First-principles data

gaseous GaH3(NHMe2), name: (dimethylamine)trihydridogallium; binary-encounter-Bethe (BEB) theory on Hartree-Fock orbitals with an ωB97M-V threshold (remark: not checked against measurements); total ionization cross section at an incident electron energy of 70 eV: 12.1 Å²; total ionization cross section at an incident electron energy of 100 eV: 11.8 Å²; total ionization cross section at an incident electron energy of 200 eV: 9.44 Å²; total ionization cross section at an incident electron energy of 500 eV: 5.71 Å²; total ionization cross section at an incident electron energy of 1000 eV: 3.54 Å²
gaseous GeCl2(NH2), name: amidodichlorogermanium; binary-encounter-Bethe (BEB) theory on Hartree-Fock orbitals with an ωB97M-V threshold (remark: not checked against measurements); total ionization cross section at an incident electron energy of 70 eV: 11.6 Å²; total ionization cross section at an incident electron energy of 100 eV: 11.2 Å²; total ionization cross section at an incident electron energy of 200 eV: 8.67 Å²; total ionization cross section at an incident electron energy of 500 eV: 4.98 Å²; total ionization cross section at an incident electron energy of 1000 eV: 2.99 Å²
gaseous BBr3(py), name: tribromo(pyridine)boron; binary-encounter-Bethe (BEB) theory on Hartree-Fock orbitals with an ωB97M-V threshold (remark: not checked against measurements); total ionization cross section at an incident electron energy of 70 eV: 25.1 Å²; total ionization cross section at an incident electron energy of 100 eV: 24.0 Å²; total ionization cross section at an incident electron energy of 200 eV: 18.5 Å²; total ionization cross section at an incident electron energy of 500 eV: 10.6 Å²; total ionization cross section at an incident electron energy of 1000 eV: 6.39 Å²
gaseous CBr3I, name: tribromoiodomethane; binary-encounter-Bethe (BEB) theory on Hartree-Fock orbitals with an ωB97M-V threshold (remark: not checked against measurements); total ionization cross section at an incident electron energy of 70 eV: 18.3 Å²; total ionization cross section at an incident electron energy of 100 eV: 17.1 Å²; total ionization cross section at an incident electron energy of 200 eV: 12.7 Å²; total ionization cross section at an incident electron energy of 500 eV: 7.11 Å²; total ionization cross section at an incident electron energy of 1000 eV: 4.22 Å²
gaseous GaH2Et, name: ethyldihydridogallium; binary-encounter-Bethe (BEB) theory on Hartree-Fock orbitals with an ωB97M-V threshold (remark: not checked against measurements); total ionization cross section at an incident electron energy of 70 eV: 9.51 Å²; total ionization cross section at an incident electron energy of 100 eV: 9.21 Å²; total ionization cross section at an incident electron energy of 200 eV: 7.34 Å²; total ionization cross section at an incident electron energy of 500 eV: 4.44 Å²; total ionization cross section at an incident electron energy of 1000 eV: 2.77 Å²
gaseous SeH(SiMe3), name: hydrido(trimethylsilyl)selenium; binary-encounter-Bethe (BEB) theory on Hartree-Fock orbitals with an ωB97M-V threshold (remark: not checked against measurements); total ionization cross section at an incident electron energy of 70 eV: 16.5 Å²; total ionization cross section at an incident electron energy of 100 eV: 15.6 Å²; total ionization cross section at an incident electron energy of 200 eV: 11.9 Å²; total ionization cross section at an incident electron energy of 500 eV: 6.76 Å²; total ionization cross section at an incident electron energy of 1000 eV: 4.04 Å²
gaseous NbH4, name: niobium tetrahydride; binary-encounter-Bethe (BEB) theory on Hartree-Fock orbitals with an ωB97M-V threshold (remark: not checked against measurements; Hartree-Fock's electronic state may differ from DFT's); total ionization cross section at an incident electron energy of 70 eV: 6.94 Å²; total ionization cross section at an incident electron energy of 100 eV: 6.56 Å²; total ionization cross section at an incident electron energy of 200 eV: 5.02 Å²; total ionization cross section at an incident electron energy of 500 eV: 2.88 Å²; total ionization cross section at an incident electron energy of 1000 eV: 1.73 Å²
gaseous WF2Cl2, name: dichlorodifluorotungsten; binary-encounter-Bethe (BEB) theory on Hartree-Fock orbitals with an ωB97M-V threshold (remark: not checked against measurements; Hartree-Fock's electronic state may differ from DFT's); total ionization cross section at an incident electron energy of 70 eV: 11.5 Å²; total ionization cross section at an incident electron energy of 100 eV: 11.6 Å²; total ionization cross section at an incident electron energy of 200 eV: 9.66 Å²; total ionization cross section at an incident electron energy of 500 eV: 5.93 Å²; total ionization cross section at an incident electron energy of 1000 eV: 3.66 Å²
gaseous SbH(NHMe)2, name: hydridobis(methylamido)antimony; binary-encounter-Bethe (BEB) theory on Hartree-Fock orbitals with an ωB97M-V threshold (remark: not checked against measurements); total ionization cross section at an incident electron energy of 70 eV: 15.9 Å²; total ionization cross section at an incident electron energy of 100 eV: 15.2 Å²; total ionization cross section at an incident electron energy of 200 eV: 11.8 Å²; total ionization cross section at an incident electron energy of 500 eV: 6.78 Å²; total ionization cross section at an incident electron energy of 1000 eV: 4.07 Å²
gaseous CH2I2, name: diiodomethane; binary-encounter-Bethe (BEB) theory on Hartree-Fock orbitals with an ωB97M-V threshold (remark: not checked against measurements); total ionization cross section at an incident electron energy of 70 eV: 12.8 Å²; total ionization cross section at an incident electron energy of 100 eV: 11.8 Å²; total ionization cross section at an incident electron energy of 200 eV: 8.66 Å²; total ionization cross section at an incident electron energy of 500 eV: 4.78 Å²; total ionization cross section at an incident electron energy of 1000 eV: 2.82 Å²
gaseous SeHCl, name: chlorohydridoselenium; binary-encounter-Bethe (BEB) theory on Hartree-Fock orbitals with an ωB97M-V threshold (remark: not checked against measurements); total ionization cross section at an incident electron energy of 70 eV: 7.66 Å²; total ionization cross section at an incident electron energy of 100 eV: 7.20 Å²; total ionization cross section at an incident electron energy of 200 eV: 5.41 Å²; total ionization cross section at an incident electron energy of 500 eV: 3.03 Å²; total ionization cross section at an incident electron energy of 1000 eV: 1.80 Å²
gaseous SiCl2(OSiMe3), name: dichloro(trimethylsiloxo)silicon; binary-encounter-Bethe (BEB) theory on Hartree-Fock orbitals with an ωB97M-V threshold (remark: not checked against measurements); total ionization cross section at an incident electron energy of 70 eV: 21.1 Å²; total ionization cross section at an incident electron energy of 100 eV: 20.5 Å²; total ionization cross section at an incident electron energy of 200 eV: 16.1 Å²; total ionization cross section at an incident electron energy of 500 eV: 9.37 Å²; total ionization cross section at an incident electron energy of 1000 eV: 5.65 Å²